Formula	Space group	System	Method	Remark	True shear stress at a shear strain of 35% [GPa]	True shear stress at a shear strain of 38.5% [GPa]	True shear stress at a shear strain of 42% [GPa]	True shear stress at a shear strain of 45.5% [GPa]	True shear stress at a shear strain of 49% [GPa]	True shear stress at a shear strain of 50.7% [GPa]
magnesium aluminium oxide	Fd-3m	spinel structure, shear on (111) along [11-2], other stresses relaxed	PBEsol	past the first instability in r2SCAN	14.5	16.9	19.4	21.6	23.0	23.0